wurtzite AlN with B on 25% of the cation sites (stress-free, one quasi-random Al36B12N48 cell) was studied in DFT-PBEsol (remark: not checked against measurements), where its cell parameter a equals 2.979 Å and its lattice parameter c equals 4.804 Å. Within ωB97M-V//PBE0-D3(BJ), the gas-phase reaction [V(OMe)4]2 → 2 V(OMe)4 (remark: not checked against measurements; a ground state's spin is unsure) is found to have a dissociation enthalpy ΔH at 298 K of 110.3 kJ mol⁻¹, a ΔrG (298 K, 1 bar) of 37 kJ mol⁻¹, a ΔrG (500 K, 1 bar) of -7 kJ mol⁻¹ and a ΔrG (700 K, 1 bar) of -48 kJ mol⁻¹.